Computed values

| Compound | Space group | Functional | Shear modulus [GPa] | Young's modulus (Y) [GPa] |
|---|---|---|---|---|
| Mn5SnCl12 | C2/m, No. 12 | r2SCAN+U+rVV10 | 12 | 30 |